First-principles data

According to r2SCAN+rVV10, the Y_Hf–V_O complex at the head-to-tail 90° (011) domain wall in orthorhombic Pca21 HfO2 (a twin that exchanges b and c, by the operation (a,c,b), charge +1, defect at (0, 0, 0) and (0.25, -0.25, -0.25) of the non-polar parent's cell, 3-fold O site, one defect per 74 Å² of wall, wall moving with oxygen staying in its cation tetrahedron) (remark: not checked against measurements; the periodic cell distorts the wall's potential step; the wall slides freely from some places; only estimated from the clean wall's barrier; uncorrected for its images' field, which can attract the wall) has an overall barrier to wall passage through the defect, lower-barrier direction of 0.789 eV and a maximum cumulative energy rise as the domain wall passes the defect, harder direction of 0.789 eV. According to r2SCAN on r2SCAN+rVV10 geometries, Fe in place of Ti paired with a vacancy of O at the head-to-tail 90° domain wall on (101) in tetragonal PbTiO3 (charge +1, defect at (0.5, 0.5, 0.5) and (0.5, 0.5, 0) of the non-polar parent's cell, one defect per 89 Å² of wall) (remark: not checked against measurements; the periodic cell distorts the wall's potential step; uncorrected for its images' field, which can attract the wall; a lower bound) has an overall barrier to wall passage through the defect, lower-barrier direction of 0.320 eV and a maximum cumulative energy rise as the domain wall passes the defect, harder direction of 0.458 eV. At the r2SCAN+rVV10 level, Sc_Al + Sc_Al defect pair at the 180° domain wall parallel to (21-30) in hexagonal wurtzite AlN (an IDB* with a kink every 2½ cells, whose step moves those kinks, charge 0, defect at (0.333, 0.667, 0) and (-0.333, 0.333, -0.5) of the non-polar parent's cell, one defect per 82 Å² of wall) (remark: not checked against measurements) shows an overall barrier to wall passage through the defect, lower-barrier direction of 1.223 eV, a maximum cumulative energy rise as the domain wall passes the defect, harder direction of 1.223 eV and a ΔE‡ for motion of the undefected domain wall, same area of wall of 1.025 eV. At the r2SCAN on r2SCAN+rVV10 geometries level, Si-for-Hf substitution at the (110)-plane 180° ferroelectric domain wall in o-phase (Pca2_1) HfO2 (with the tetragonal pattern reversed and the polar layers in register, charge 0, defect at (0, 0, 0) of the non-polar parent's cell, one defect per 73 Å² of wall, wall moving with oxygen crossing the cation plane) (remark: not checked against measurements; depends on the cell's width) shows an overall barrier to wall passage through the defect, lower-barrier direction of 0.843 eV, a maximum cumulative energy rise as the domain wall passes the defect, harder direction of 1.111 eV and a ΔE‡ for motion of the undefected domain wall, same area of wall of 0.283 eV. At the r2SCAN+rVV10 level, the Al-on-Ti substitution at the (101) wall between head-to-tail 90° domains in tetragonal PbTiO3 (charge -1, defect at (0.5, 0.5, 0.5) of the non-polar parent's cell, one defect per 89 Å² of wall) (remark: not checked against measurements; the periodic cell distorts the wall's potential step; uncorrected for its images' field, which can attract the wall; a lower bound) shows an overall barrier to wall passage through the defect, lower-barrier direction of 0.145 eV and a maximum cumulative energy rise as the domain wall passes the defect, harder direction of 0.146 eV. According to PBEsol on r2SCAN+rVV10 geometries, an interstitial O at the 180° domain wall on (010) in polar orthorhombic (Pca21) HfO2 (with the tetragonal pattern kept and the polar layers in register, charge -2, defect at (0, 0, 0.5) of the non-polar parent's cell, one defect per 53 Å² of wall, wall moving with oxygen staying in its cation tetrahedron) (remark: not checked against measurements; the defect partly reverses its neighbours; the defect changes its form as the wall passes; a layer can be half reversed, so the wall's places are only nominal; the extra O can hold its layer partly reversed; the wall slides freely from some places; uncorrected for its images' field, which can attract the wall) has an overall barrier to wall passage through the defect, lower-barrier direction of 0.537 eV and a maximum cumulative energy rise as the domain wall passes the defect, harder direction of 0.539 eV. According to r2SCAN+rVV10, Mg_Al complexed with Hf_Al at the (10-10) wall between 180° domains in wurtzite-structured AlN (the zigzag inversion boundary IDB*, charge 0, defect at (0.333, 0.667, 0) and (-0.333, 0.333, -0.5) of the non-polar parent's cell, one defect per 93 Å² of wall, wall moving held flat) (remark: not checked against measurements) has an overall barrier to wall passage through the defect, lower-barrier direction of 3.156 eV, a maximum cumulative energy rise as the domain wall passes the defect, harder direction of 3.246 eV and a ΔE‡ for motion of the undefected domain wall, same area of wall of 3.109 eV. According to LDA on r2SCAN+rVV10 geometries, Sr substituting for Hf paired with an O vacancy at the 180° domain wall on (010) in polar orthorhombic (Pca2₁) Hf0.5Zr0.5O2 (with the tetragonal pattern kept and the polar layers in register, cations ordered in planes that alternate along c, charge 0, defect at (0, 0, 0) and (0.25, -0.25, 0.25) of the non-polar parent's cell, 3-fold O site, one defect per 53 Å² of wall, wall moving with oxygen staying in its cation tetrahedron) (remark: not checked against measurements; the defect partly reverses its neighbours; the defect changes its form as the wall passes; a layer can be half reversed, so the wall's places are only nominal; the wall slides freely from some places; a lower form on the path isn't counted; a well on the path isn't counted; an upper bound) has an overall barrier to wall passage through the defect, lower-barrier direction of 0.544 eV and a maximum cumulative energy rise as the domain wall passes the defect, harder direction of 1.715 eV.